Simulation summary

crystal & symmetry & case & method & remark & result \\
\hline
PtSSe & P3m1 & under uniaxial strain of +0.5% in the [11$\bar{2}$0] direction & rev-vdW-DF2 & - & density of states within about 0.4 eV of the Fermi level 0.263 states/eV per atom; energy relative to the unstrained cell 0.210 meV/atom; uniaxial stress, positive in tension 0.651 GPa \\
ordered Ta$_2$Se$_{0.25}$S$_{0.75}$ & I4mm & - & BEEF-vdW & - & density of states within about 0.4 eV of the Fermi level 0.588 states/eV per atom \\
Ti10Mn8FeRu & I4/mmm & - & EV93 & - & density of states within about 0.4 eV of the Fermi level 0.898 states/eV per atom; spin polarisation near the Fermi level -51.41 %; largest spin moment on one atom 1.182 μB \\
Sc-Ti-Cr compound ScTi$_2$Cr$_3$ & P4/mmm & +2.4% biaxial strain parallel to (001) & PBEsol & doubtful & density of states within about 0.4 eV of the Fermi level 1.260 states/eV per atom; largest spin moment on one atom 2.559 μB; energy relative to the unstrained cell 10.63 meV/atom; mean in-plane stress, positive in tension 4.978 GPa \\